Simulation summary

- titanium silicon carbide (P6$_{3}$/mmc), Zn diffusion by exchange with a vacancy, on Si's site, paired with a vacancy of Si: optB86b-vdW on r2SCAN geometries (remark: not checked against measurements; activation energies built on it missed their lab check) E$_{m}$ in the (001) plane 0.80 eV, highest transition-state energy among the impurity hops, referenced to the ground-state impurity–vacancy complex 0.79 eV
- Ta (Im-3m), Sb migration by the vacancy mechanism, on Ta's site, paired with a vacancy of Ta: DFT (r2SCAN) (remark: not checked against measurements) 3D migration barrier 1.02 eV, highest transition-state energy among the impurity hops, referenced to the ground-state impurity–vacancy complex 0.66 eV, impurity–vacancy binding energy (positive if attractive) 0.47 eV
- diffusion of the pair of substitutional Cu and a vacancy on Ni sites along the coincidence interface of NiAl(110) with Si-terminated 3C-SiC(111), matched at 10:14 surface cells, rotated by 10.9°, SiC strained by 1.4% and -0.6%: DFT (r2SCAN) (remark: this method missed its lab check; an idealized interface) migration energy along [001] 3.18 eV
- Ti$_{2}$CN (I4$_{1}$/amd), diffusion of interstitial Na, an ordered alloy: DFT (r2SCAN) (remark: not checked against measurements) 3D migration barrier 0.72 eV, formation energy of the highest transition state for Na migration, referenced to bulk Na 10.44 eV
- diffusion of the N vacancy along the Σ3 (112)[1-10] symmetric tilt grain boundary in rock-salt TiN: DFT (r2SCAN) (remark: not checked against measurements) migration energy along [1$\bar{1}$0] 2.34 eV, migration energy along [11$\bar{1}$] 3.84 eV, minimum migration barrier over directions, relative to the bulk value -1.44 eV, migration barrier in the easiest direction minus the bulk's, plus the segregation energy -1.87 eV
- molybdenum (Im$\bar{3}$m), Cd diffusion by exchange with a vacancy, on Mo's site, paired with a vacancy of Mo: PBEsol on r2SCAN geometries (remark: not checked against measurements) 3D migration barrier 1.37 eV, highest transition-state energy among the impurity hops, referenced to the ground-state impurity–vacancy complex 0.46 eV, impurity–vacancy binding energy (positive if attractive) 0.48 eV
- alpha-calcium fluoride, vacancy-assisted diffusion of substitutional Be on Ca sites, path: the lowest for long-range travel, charge -2: hybrid DFT (HSE06) (remark: not checked against measurements) diffusion barrier 1.59 eV, migration volume (positive if pressure raises the barrier) 9.0 Å^3, strain derivative of the migration barrier for biaxial strain in the (001) plane (tensile positive), minimum over orientations -158 meV/%, highest slope of migration energy vs. tensile biaxial strain in the (001) plane among hop orientations 19 meV/%, (∂E$_{m}$/∂ε)_min over orientations, uniaxial stress along [110], tension positive -69 meV/%, upper limit over orientations of the slope of hopping barrier versus tensile strain, uniaxial loading along [110] 60 meV/%
- platinum dialuminide (Fm$\bar{3}$m), Co diffusion by exchange with a vacancy, on Al's site, paired with a vacancy of Al: DFT (r2SCAN) (remark: not checked against measurements; activation energies built on it missed their lab check) migration energy along [1$\bar{1}$0] 0.99 eV, upper bound on the barrier to 3D long-range migration, E$_{m}$ 1.02 eV, highest transition-state energy among the impurity hops, referenced to the ground-state impurity–vacancy complex 0.99 eV
- diffusion of the pair of substitutional S and a vacancy on Si sites along the Σ11 (113)[1-10] symmetric tilt grain boundary in fluorite NiSi2: RPBE (remark: not checked against measurements) migration energy along [1$\bar{1}$0] 1.53 eV, migration energy along [33$\bar{2}$] 2.44 eV, minimum migration barrier over directions, relative to the bulk value 0.16 eV, migration barrier in the easiest direction minus the bulk's, plus the segregation energy -1.16 eV
- zirconium carbide (Fm$\bar{3}$m), Cd diffusion by exchange with a vacancy, on C's site, paired with a vacancy of C: RPBE on r2SCAN geometries (remark: not checked against measurements; activation energies built on it missed their lab check) 3D migration barrier 3.14 eV, highest transition-state energy among the impurity hops, referenced to the ground-state impurity–vacancy complex 2.02 eV
- niobium (Im$\bar{3}$m), Cd diffusion by exchange with a vacancy, on Nb's site, paired with a vacancy of Nb: PBEsol on r2SCAN geometries (remark: not checked against measurements) 3D migration barrier 0.70 eV, highest transition-state energy among the impurity hops, referenced to the ground-state impurity–vacancy complex 0.66 eV, impurity–vacancy binding energy (positive if attractive) 0.24 eV
- OsAl (Pm-3m), Re migration by the vacancy mechanism, starting from Re on Os's site and a vacancy of Os, whose lowest pair has Re moved to Al's site: DFT (r2SCAN) (remark: not checked against measurements; an upper bound; activation energies built on it missed their lab check) 3D migration barrier 2.96 eV, highest transition-state energy among the impurity hops, referenced to the ground-state impurity–vacancy complex 2.33 eV
- titanium disilicide (Fddd), Ca diffusion by exchange with a vacancy, on Si's site, paired with a vacancy of Si, axes a < b < c: PBEsol on r2SCAN geometries (remark: not checked against measurements; activation energies built on it missed their lab check) migration energy along [1$\bar{1}$0] 1.86 eV, upper bound on the barrier to 3D long-range migration, E$_{m}$ 1.94 eV, highest transition-state energy among the impurity hops, referenced to the ground-state impurity–vacancy complex 1.68 eV
- AlSc (Pm$\bar{3}$m), Ta diffusion by exchange with a vacancy, on Al's site, paired with a vacancy of Al: DFT (r2SCAN) (remark: not checked against measurements; the whole cell distorts, so it may depend on the cell's size; an upper bound; activation energies built on it missed their lab check) 3D migration barrier 2.90 eV, highest transition-state energy among the impurity hops, referenced to the ground-state impurity–vacancy complex 2.36 eV
- tantalum nitride (P$\bar{6}$2m), diffusion of interstitial Mg: DFT (r2SCAN) (remark: not checked against measurements) migration energy along [001] 0.77 eV, 3D migration barrier 0.88 eV
- tungsten (Pm$\bar{3}$n), La diffusion by exchange with a vacancy, on W's site, paired with a vacancy of W: PBEsol on r2SCAN geometries (remark: not checked against measurements) migration energy along [010] 5.28 eV, upper bound on the barrier to 3D long-range migration, E$_{m}$ 5.77 eV, highest transition-state energy among the impurity hops, referenced to the ground-state impurity–vacancy complex 5.28 eV, impurity–vacancy binding energy (positive if attractive) 3.80 eV
- Ta5N6 (P63/mcm), Mn migration by the interstitial mechanism: RPBE on r2SCAN geometries (remark: not checked against measurements; a lower path may be missing; may be a little too low, as the path may rely on the cell's periodic images) E$_{m}$ in the (001) plane 3.61 eV, upper bound on the barrier to 3D long-range migration, E$_{m}$ 6.07 eV, formation energy of the highest transition state for Mn migration, referenced to bulk Mn 5.77 eV
- θ-Al2O3 (C2/m), Cl migration by the interstitial mechanism, path: the lowest for long-range travel along one line, charge +1: DFT (r2SCAN) (remark: not checked against measurements) diffusion barrier 0.25 eV
- transport of a substitutional Co atom with an accompanying vacancy on the Al sublattice along the Σ3 (111)[1$\bar{1}$0] symmetric tilt grain boundary of CsCl-prototype IrAl: DFT (r2SCAN) (remark: not checked against measurements; the defect probably lies lower away from the boundary) migration energy along [1$\bar{1}$0] 1.09 eV, migration energy along [11$\bar{2}$] 1.09 eV
- nickel monoaluminide (Pm$\bar{3}$m), Sb diffusion by exchange with a vacancy, on Al's site, paired with a vacancy of Al: optB86b-vdW on r2SCAN geometries (remark: not checked against measurements; an upper bound; activation energies built on it missed their lab check) 3D migration barrier 2.10 eV, highest transition-state energy among the impurity hops, referenced to the ground-state impurity–vacancy complex 1.51 eV
- diffusion of the pair of substitutional Ag and a vacancy on Si sites in bulk C11b WSi2: DFT (PBEsol) (remark: not checked against measurements) migration barrier E$_{m}$ 0.74 eV
- cuprite (copper(I) oxide), diffusion of interstitial Ni, path: the lowest for long-range travel, charge 0: DFT (PBEsol) (remark: not checked against measurements) diffusion barrier 0.44 eV
- Al$_{3}$Ni$_{2}$ (P$\bar{3}$m1), Rh diffusion by exchange with a vacancy, on Al's site, paired with a vacancy of Al: optB86b-vdW on r2SCAN geometries (remark: not checked against measurements; activation energies built on it missed their lab check) E$_{m}$ in the (001) plane 1.40 eV, upper bound on the barrier to 3D long-range migration, E$_{m}$ 1.63 eV, highest transition-state energy among the impurity hops, referenced to the ground-state impurity–vacancy complex 1.43 eV
- ruthenium monosilicide (Pm$\bar{3}$m), diffusion of interstitial Pt: optB86b-vdW on r2SCAN geometries (remark: not checked against measurements) 3D migration barrier 0.59 eV, formation energy of the highest transition state for Pt migration, referenced to bulk Pt 7.76 eV, ΔE (true interstitial − most stable form, on a host atom's site) 0.39 eV, diffusion barrier between interstitial sites, excluding paths that rest on a host atom's site 0.20 eV